Relaxed structures from a DFT study of an adlayer of atomic I on Al-terminated D023-ZrAl3(110)

They can include metastable forms and reference structures, such as a clean host or a free molecule. Learned potentials proposed many of the starting structures, and made any amorphous part.

A slab (Al66I12Zr18), relaxed in rev-vdW-DF2 with the first 48 atoms held:
96
Lattice="12.1265 0 0 -0.2084 12.1247 0 0 0 25" pbc="T T F"
Al 6.063 0 6
Al 0.993 1.01 6
Al 8.05 2.021 6
Al 2.979 3.031 6
Al 10.036 4.042 6
Al 4.966 5.052 6
Al -0.104 6.062 6
Al 6.952 7.073 6
Al 1.882 8.083 6
Al 8.938 9.094 6
Al 3.869 10.104 6
Al 10.925 11.114 6
Al 3.529 0.505 7.417
Zr 10.662 1.439 7.417
Zr 5.437 2.602 7.417
Al 0.444 3.537 7.417
Al 7.502 4.546 7.417
Zr 2.508 5.481 7.417
Zr 9.41 6.644 7.417
Al 4.416 7.579 7.417
Al 11.474 8.588 7.417
Zr 6.481 9.523 7.417
Zr 1.256 10.685 7.417
Al 8.389 11.62 7.417
Al 6.063 0 8.834
Al 0.993 1.01 8.834
Al 8.05 2.021 8.834
Al 2.979 3.031 8.834
Al 10.036 4.042 8.834
Al 4.966 5.052 8.834
Al -0.104 6.062 8.834
Al 6.952 7.073 8.834
Al 1.882 8.083 8.834
Al 8.938 9.094 8.834
Al 3.869 10.104 8.834
Al 10.925 11.114 8.834
Zr 3.451 0.581 10.25
Al 10.584 1.516 10.25
Al 5.515 2.525 10.25
Zr 0.522 3.46 10.25
Zr 7.423 4.623 10.25
Al 2.43 5.558 10.25
Al 9.488 6.567 10.25
Zr 4.495 7.502 10.25
Zr 11.396 8.665 10.25
Al 6.403 9.599 10.25
Al 1.334 10.608 10.25
Zr 8.467 11.543 10.25
Al -0.091 6.052 11.537
Al 1.852 8.054 11.547
Al 8.054 2.038 11.601
Al 3.859 10.072 11.605
Al 10.922 11.137 11.636
Al 5.815 12.12 11.621
Al 0.989 1.01 11.7
Al 2.953 3.022 11.707
Al 10.067 4.022 11.663
Al 4.972 5.085 11.693
Al 6.979 7.099 11.733
Al 9.001 9.132 11.892
Zr 5.411 2.615 12.973
Zr 10.64 1.351 13.137
Zr 2.498 5.466 13.076
Zr 9.435 6.567 13.113
Al 11.569 8.413 13.132
Zr 6.47 9.567 13.105
Zr 1.202 10.665 13.098
Al 8.223 11.741 13.139
Al 7.425 4.574 13.252
Al 4.49 7.534 13.259
Al 3.463 0.572 13.383
Al 0.573 3.326 13.46
Al 2.045 8.228 14.146
Al 11.913 5.801 14.157
Al 10.781 10.734 14.336
Al 5.959 0.117 14.449
Al 7.933 2.083 14.354
Al 3.908 10.157 14.359
Al 10.018 3.901 14.508
Al 4.953 4.942 14.514
Al 6.972 7.123 14.65
Al 1.078 0.926 14.676
Al 3.086 2.973 14.755
I 7.184 9.57 15.919
I 1.675 6.39 15.963
I 9.343 6.838 16.038
Al 1.102 10.315 16
I 10.024 0.274 16.112
I 7.865 3.286 16.695
I 11.5 3.774 16.771
I 5.548 6.25 16.759
I 5.759 0.405 17.033
I 3.503 9.5 17.015
I 1.4 0.498 17.321
I 3.318 3.429 17.342
I 11.672 9.123 17.709

A slab (Al66I12Zr18), relaxed in rev-vdW-DF2 with the first 48 atoms held:
96
Lattice="12.1265 0 0 -0.2084 12.1247 0 0 0 25" pbc="T T F"
Al 6.063 0 6
Al 0.993 1.01 6
Al 8.05 2.021 6
Al 2.979 3.031 6
Al 10.036 4.042 6
Al 4.966 5.052 6
Al -0.104 6.062 6
Al 6.952 7.073 6
Al 1.882 8.083 6
Al 8.938 9.094 6
Al 3.869 10.104 6
Al 10.925 11.114 6
Al 3.529 0.505 7.417
Zr 10.662 1.439 7.417
Zr 5.437 2.602 7.417
Al 0.444 3.537 7.417
Al 7.502 4.546 7.417
Zr 2.508 5.481 7.417
Zr 9.41 6.644 7.417
Al 4.416 7.579 7.417
Al 11.474 8.588 7.417
Zr 6.481 9.523 7.417
Zr 1.256 10.685 7.417
Al 8.389 11.62 7.417
Al 6.063 0 8.834
Al 0.993 1.01 8.834
Al 8.05 2.021 8.834
Al 2.979 3.031 8.834
Al 10.036 4.042 8.834
Al 4.966 5.052 8.834
Al -0.104 6.062 8.834
Al 6.952 7.073 8.834
Al 1.882 8.083 8.834
Al 8.938 9.094 8.834
Al 3.869 10.104 8.834
Al 10.925 11.114 8.834
Zr 3.451 0.581 10.25
Al 10.584 1.516 10.25
Al 5.515 2.525 10.25
Zr 0.522 3.46 10.25
Zr 7.423 4.623 10.25
Al 2.43 5.558 10.25
Al 9.488 6.567 10.25
Zr 4.495 7.502 10.25
Zr 11.396 8.665 10.25
Al 6.403 9.599 10.25
Al 1.334 10.608 10.25
Zr 8.467 11.543 10.25
Al 6.098 0.028 11.597
Al 8.049 1.991 11.597
Al 12.007 6.036 11.591
Al 1.935 8.095 11.605
Al 3.867 10.149 11.618
Al 0.993 0.994 11.72
Al 2.987 2.992 11.686
Al 9.993 4.045 11.673
Al 4.996 5.054 11.702
Al 6.981 7.084 11.686
Al 8.951 9.114 11.74
Al 10.907 11.098 11.815
Zr 2.527 5.461 12.955
Zr 6.477 9.533 12.979
Zr 10.65 1.482 13.103
Zr 5.473 2.602 13.083
Zr 9.433 6.682 13.089
Zr 1.264 10.665 13.106
Al 0.516 3.508 13.221
Al 11.701 8.426 13.173
Al 3.46 0.548 13.27
Al 4.426 7.535 13.321
Al 8.459 11.566 13.252
Al 7.401 4.72 13.444
Al 8.238 2.231 14.225
Al 5.72 11.895 14.242
Al 0.052 5.965 14.322
Al 3.825 10.027 14.401
Al 3.039 3.167 14.493
Al 10.143 4.138 14.544
Al 1.969 7.983 14.469
Al 0.9 1.038 14.585
Al 6.777 7.152 14.596
Al 4.871 5.139 14.72
Al 7.636 9.635 15.49
I 9.986 8.108 15.647
Al 10.491 0.796 15.886
I 6.276 1.746 15.96
I 0.317 10.84 15.976
I 2.331 1.956 16.694
I 8.524 4.438 16.672
I 0.009 4.943 16.706
I 4.258 10.812 16.887
I 2.076 7.845 17.059
I 4.641 4.816 17.309
I 6.663 7.797 17.255
I 8.528 11.27 17.341
I 11.024 1.708 18.276
